[r²SCAN] amorphous In-Zn oxide (In:Zn = 5:1), metal with a share of the trapped electrons at interstitial H (charge -1; with two electrons trapped on metals) (remark: such values missed their lab check, which had only other elements; a learned potential made the glass; most sites may ionize in a larger cell; most sites include a lasting rearrangement of the glass; most sites are probably less stable than at charge +1): mean absolute ¹¹⁵In NQCC (C_Q) for 13 sites occupied by In = 250 MHz, lowest absolute value of C_Q(¹¹⁵In) across 13 sites occupied by indium = 109 MHz, highest absolute value of C_Q(¹¹⁵In) across 13 sites occupied by indium = 410 MHz, 1σ scatter of absolute ¹¹⁵In C_Q values over 13 sites occupied by In = 86 MHz, unsigned ¹¹⁵In QCC (C_Q), avg. of the 4 sites with In–O CN of 3 = 316 MHz, unsigned ¹¹⁵In QCC (C_Q), avg. of the 3 sites with In–O CN of 4 = 203 MHz
[r²SCAN] amorphous In-Ga-Zn-O (In:Ga:Zn = 2:1:1), nearest metal to an H on metal at an O vacancy holding one H (charge -1; with two electrons trapped on metals) (remark: such values missed their lab check, which had only other elements; a learned potential made the glass; most sites may ionize in a larger cell; some sites include a lasting rearrangement of the glass; most sites are probably less stable than at charge +1): mean absolute ¹¹⁵In NQCC (C_Q) for 4 sites occupied by In = 314 MHz, lowest absolute value of C_Q(¹¹⁵In) across 4 sites occupied by indium = 155 MHz, highest absolute value of C_Q(¹¹⁵In) across 4 sites occupied by indium = 416 MHz, 1σ scatter of absolute ¹¹⁵In C_Q values over 4 sites occupied by In = 121 MHz
[LAK on r²SCAN geometries] amorphous In-Ga-Zn-O (In:Ga:Zn = 3:1:1), metal with a share of the trapped electrons at an O vacancy holding one H (charge -1; with two electrons trapped on metals) (remark: such values missed their lab check, which had only other elements; a learned potential made the glass; most sites may ionize in a larger cell; some sites include a lasting rearrangement of the glass; most sites are probably less stable than at charge +1): mean absolute ¹¹⁵In NQCC (C_Q) for 10 sites occupied by In = 256 MHz, lowest absolute value of C_Q(¹¹⁵In) across 10 sites occupied by indium = 181 MHz, highest absolute value of C_Q(¹¹⁵In) across 10 sites occupied by indium = 329 MHz, 1σ scatter of absolute ¹¹⁵In C_Q values over 10 sites occupied by In = 46 MHz
[r²SCAN] InGaZnO4 with an amorphous structure, metal atom (of those within 4 Å) whose 1s level changes most at interstitial H (charge +1) (remark: such values missed their lab check, which had only other elements; a learned potential made the glass; some sites include a lasting rearrangement of the glass): mean absolute ¹¹⁵In NQCC (C_Q) for 11 sites occupied by In = 252 MHz, lowest absolute value of C_Q(¹¹⁵In) across 11 sites occupied by indium = 206 MHz, highest absolute value of C_Q(¹¹⁵In) across 11 sites occupied by indium = 338 MHz, 1σ scatter of absolute ¹¹⁵In C_Q values over 11 sites occupied by In = 37 MHz, unsigned ¹¹⁵In QCC (C_Q), avg. of the 7 sites with In–O CN of 5 = 248 MHz, unsigned ¹¹⁵In QCC (C_Q), avg. of the 4 sites with In–O CN of 6 = 259 MHz
[LAK on r²SCAN geometries] amorphous In-Ga-Zn oxide (In:Ga:Zn = 10:1:1), nearest metal to an H on metal at an O vacancy holding one H (charge -1; with two electrons trapped on metals) (remark: such values missed their lab check, which had only other elements; a learned potential made the glass; most sites may ionize in a larger cell; some sites include a lasting rearrangement of the glass; most sites are probably less stable than at charge +1): mean absolute ¹¹⁵In NQCC (C_Q) for 7 sites occupied by In = 207 MHz, lowest absolute value of C_Q(¹¹⁵In) across 7 sites occupied by indium = 116 MHz, highest absolute value of C_Q(¹¹⁵In) across 7 sites occupied by indium = 297 MHz, 1σ scatter of absolute ¹¹⁵In C_Q values over 7 sites occupied by In = 71 MHz
[r²SCAN] amorphous In-Ga-Zn-O (In:Ga:Zn = 4:2:3), nearest metal to an H on metal at an O vacancy holding one H (charge -1; with two electrons trapped on metals) (remark: such values missed their lab check, which had only other elements; a learned potential made the glass; most sites may ionize in a larger cell; some sites include a lasting rearrangement of the glass; most sites are probably less stable than at charge +1): mean absolute ¹¹⁵In NQCC (C_Q) for 5 sites occupied by In = 209 MHz, lowest absolute value of C_Q(¹¹⁵In) across 5 sites occupied by indium = 153 MHz, highest absolute value of C_Q(¹¹⁵In) across 5 sites occupied by indium = 302 MHz, 1σ scatter of absolute ¹¹⁵In C_Q values over 5 sites occupied by In = 58 MHz
[LAK on r²SCAN geometries] amorphous In-Ga oxide (In:Ga = 3:1), metal with a share of the trapped electrons at an O vacancy (charge 0) (remark: such values missed their lab check, which had only other elements; a learned potential made the glass; some sites may ionize in a larger cell; some sites aren't minima in HSE06; some sites include a lasting rearrangement of the glass): unsigned ¹¹⁵In QCC (C_Q), avg. of the 5 sites with In–O CN of 5 = 195 MHz
[r²SCAN] amorphous In-Zn oxide (In:Zn = 1:1), metal with a share of the trapped electrons at an O vacancy holding one H (charge -1; with two electrons trapped on metals) (remark: such values missed their lab check, which had only other elements; a learned potential made the glass; most sites may ionize in a larger cell; some sites aren't minima in HSE06; most sites are probably less stable than at charge +1): mean absolute ¹¹⁵In NQCC (C_Q) for 8 sites occupied by In = 263 MHz, lowest absolute value of C_Q(¹¹⁵In) across 8 sites occupied by indium = 62 MHz, highest absolute value of C_Q(¹¹⁵In) across 8 sites occupied by indium = 520 MHz, 1σ scatter of absolute ¹¹⁵In C_Q values over 8 sites occupied by In = 142 MHz
[HSE06 on r²SCAN geometries] amorphous In-Zn oxide (In:Zn = 1:3), metal with a share of the trapped electrons at an O vacancy holding one H (charge -1; with two electrons trapped on metals) (remark: such values missed their lab check, which had only other elements; a learned potential made the glass; most sites may ionize in a larger cell; some sites include a lasting rearrangement of the glass; most sites are probably less stable than at charge +1): mean absolute ¹¹⁵In NQCC (C_Q) for 5 sites occupied by In = 213 MHz, lowest absolute value of C_Q(¹¹⁵In) across 5 sites occupied by indium = 176 MHz, highest absolute value of C_Q(¹¹⁵In) across 5 sites occupied by indium = 275 MHz, 1σ scatter of absolute ¹¹⁵In C_Q values over 5 sites occupied by In = 40 MHz
[HSE06 on r²SCAN geometries] amorphous In-Ga-Zn-O (In:Ga:Zn = 5:1:3), metal with a share of the trapped electrons at an O vacancy (charge 0) (remark: such values missed their lab check, which had only other elements; a learned potential made the glass; some sites may ionize in a larger cell; some sites aren't minima in HSE06): unsigned ¹¹⁵In QCC (C_Q), avg. of the 6 sites with In–O CN of 5 = 186 MHz
[r²SCAN] amorphous In-Ga-Zn-O (In:Ga:Zn = 1:1:4), metal with a share of the trapped electrons at an O vacancy (charge 0) (remark: such values missed their lab check, which had only other elements; a learned potential made the glass; some sites may ionize in a larger cell): mean absolute ¹¹⁵In NQCC (C_Q) for 6 sites occupied by In = 222 MHz, lowest absolute value of C_Q(¹¹⁵In) across 6 sites occupied by indium = 104 MHz, highest absolute value of C_Q(¹¹⁵In) across 6 sites occupied by indium = 367 MHz, 1σ scatter of absolute ¹¹⁵In C_Q values over 6 sites occupied by In = 99 MHz
[r²SCAN] amorphous indium-zinc oxide (2:1 In:Zn), metal with a share of the trapped electrons at interstitial H (charge -1; with two electrons trapped on metals) (remark: such values missed their lab check, which had only other elements; a learned potential made the glass; most sites may ionize in a larger cell; some sites aren't minima in HSE06; most sites include a lasting rearrangement of the glass; most sites are probably less stable than at charge +1): mean absolute ¹¹⁵In NQCC (C_Q) for 13 sites occupied by In = 222 MHz, lowest absolute value of C_Q(¹¹⁵In) across 13 sites occupied by indium = 81 MHz, highest absolute value of C_Q(¹¹⁵In) across 13 sites occupied by indium = 431 MHz, 1σ scatter of absolute ¹¹⁵In C_Q values over 13 sites occupied by In = 103 MHz, unsigned ¹¹⁵In QCC (C_Q), avg. of the 3 sites with In–O CN of 3 = 243 MHz, unsigned ¹¹⁵In QCC (C_Q), avg. of the 6 sites with In–O CN of 4 = 271 MHz